Simulation summary

[r2SCAN on HSE06 geometries] wurtzite AlN (P63mc), Ca on Al's site next to Li on Al's site, charge -2, spin 1/2, about Cs symmetry, nucleus: N with 2 Al at 1.83 Å, 1 Li at 2.07 Å and 1 Ca at 2.16 Å, with the most spin: ¹⁴N NQCC = 5.56 MHz, Voronoi spin population of the atom = 0.743 electrons